Computed values

When Ga₃NbRh₄ (space group C2/m) is calculated with r2SCAN meta-GGA, the energy of formation is -0.63 eV/atom.

When a (110)-oriented surface of O₄₉W₁₆ (space group P1) is calculated with r2SCAN meta-GGA, the surface energy is 0.41 J/m2.

When Mo₃Sb (space group Pm3̄n) is calculated with DFT (PBEsol), the theoretical band gap is 0.00 eV.

We ran RPBE on a (011̄4)-oriented surface of C₆TaZr₅ (space group P3̄m1) and found that its adsorption energy of H by RPBE is -0.47 eV.

We ran HSE06 hybrid DFT on BaF₂Ga₂Ge₂Mg₂O₁₀Zn (space group C2) and found that its net moment is 0.00 μB/atom.

We ran r2SCAN meta-GGA on Ni2CuSi (space group I4/mmm) and found that its theoretical band gap is 0.00 eV.

When a (213̄1)-oriented surface of La₆O₁₂Te (space group R3̄) is calculated with r2SCAN meta-GGA, the ionization energy is 5.43 eV.

When H₆IrPr (space group R3̄m) is calculated with r2SCAN meta-GGA, the volume is 9.2 Å³/atom.

We ran r2SCAN meta-GGA on CoFe₇ (space group Im3̄m) and found that its largest atomic moment is 2.82 μB, its magnetisation is 2.55 T, its size of the spin polarisation at Fermi level is 64 % and its lead of parallel spins over the best other order is 174 meV per magnetic atom.

When BaBi4Ti4O15 (space group Cmc21) is calculated with r2SCAN meta-GGA, the net moment is 0.00 μB/atom.

We ran r2SCAN meta-GGA on a (121)-oriented surface of Hf₆MnOs₅ (space group Immm) (NSP calculation) and found that its work function is 3.94 eV.

We ran DFT (PBEsol) on Ca₃TeO₆ (calcium orthotellurate) (space group R3̄) and found that its energy of formation is -2.48 eV/atom.

When a (0001)-oriented surface of zirconium tin carbide MAX phase (space group P6₃/mmc) is calculated with r2SCAN meta-GGA (remark: on the Zr side of (0001), next to Zr), the energy of H2O's fragments side by side in r2SCAN is -4.52 eV.

We ran HSE06 hybrid DFT on In₁₀MgS₆Se₁₀ (space group P2/m) and found that its theoretical band gap is 0.70 eV.

When Co₂Nb₂NiSi₃Ti (space group P2₁/c) is calculated with r2SCAN meta-GGA, the net moment is 0.00 μB/atom.

When Ca₇O₄₈Ta₁₆Te (space group Cm) is calculated with r2SCAN meta-GGA, the volume is 13.0 Å³/atom.

We ran r²SCANh on YCd2AsSe2 (space group P-3m1) and found that its volume is 27.8 Å³/atom.

We ran DFT-LDA on Cu₄MnSc (space group F4̄3m) and found that its net moment is 0.68 μB/atom.

When a (110)-oriented surface of AgPt₄Sn₅ (space group Cmcm) is calculated with r2SCAN meta-GGA, the surface energy is 0.99 J/m2.

When AgPt (space group P6̄m2) is calculated with r2SCAN meta-GGA, the net moment is 0.00 μB/atom.

We ran r²SCAN+rVV10 on Be₈S₃Se₇Zn₂ (space group P1) and found that its bulk modulus is 83 GPa.

We ran r²SCAN+rVV10 on RbLi2Sc3O6 (space group P2/m) and found that its net moment is 0.00 μB/atom.

We ran HSE06+D3 on B15PN16 (space group R3m) and found that its volume is 9.5 Å³/atom.

When a (101̄0)-oriented surface of AuIrSn₂ (space group P3̄m1) is calculated with learned potential, on a structure that it relaxed and DFT didn't, the adsorption energy of CO by a learned potential, on a structure that it relaxed and DFT didn't is -1.14 eV.